| Crystal | System | Theory | Remark | C_Q(⁶⁷Zn) [MHz] | EFG asymmetry parameter η |
|---|---|---|---|---|---|
| a-InGaZnO<sub>4</sub> obtained at a quenching rate of 270 K ps⁻¹ | Zn atom (bonded to 4 O at 1.95 to 2.07 Å), pristine, quenched model 5 | r²SCAN | such values missed their lab check; a learned potential made the glass | 20.9 | 0.73 |